Calculated properties

[r2SCAN meta-GGA] MnV2Se2S2 in C2/m: minimum vanadium–selenium bond distance d_min = 2.47 Å, minimum vanadium–sulfur bond distance d_min = 2.51 Å, minimum manganese–sulfur bond distance d_min = 2.61 Å